DFT results

N8 Pb1 Si5 (space group R-3m), (0001) in-plane biaxial strain of -1.5% | PBE | lattice parameter along the a axis 5.615 angstrom | unit-cell parameter c 14.47 angstrom | ρ_calc 5.795 g/cc | mean nearest-neighbour distance 1.857 angstrom | minimum first-shell coordination distance d_min of N 1.773 angstrom | maximum first-shell N–neighbour separation r_max 2.138 angstrom
hexagonal close-packed Ni, (11-20) in-plane biaxial strain of -1.6% | PBEsol | lattice parameter along the a axis 2.427 angstrom | unit-cell parameter c 3.950 angstrom | ρ_calc 9.522 g/cc | mean nearest-neighbour distance 2.425 angstrom | minimum first-shell coordination distance d_min of Ni 2.425 angstrom | maximum first-shell Ni–neighbour separation r_max 2.486 angstrom [lab value: unstrained Ni (hexagonal, P63/mmc): a = 2.5, c = 4.09 Å (condensed from nickel vapour); unstrained Ni (α): density 8.9 g/cm³ (293 K)]